compound  space group  theory  remark  energy of mixing ΔE_mix (reference states: Pd2Si and Ni2Si, both in space group P-62m) [meV atom⁻¹]
NiPdSi  P-62m  DFT-PBEsol  doubtful: the cell and its end members may not have kept one structure  109.7
NiPd5Si3  Amm2  DFT (LDA)  doubtful: it includes the strain energy of another functional's geometry  52.85